compound, symmetry, case, method, result
Sr2PdGa3, "P-6m2, No. 187", -, PET-MAD-S 1.6 (machine-learned potential), bulk modulus 52 GPa
HfTa3Pt4Si4, "Pm, No. 6", -, DFT (PBEsol), formation energy -0.9 eV per atom
BaAg, Pnma, "(010) surface, 9.7 Å film", PET-OMAD-S (machine-learned potential), surface energy 0.4 J/m²
Cs2BrClF12, "R-3, No. 148", -, r2SCAN meta-GGA, formation energy -1.5 eV per atom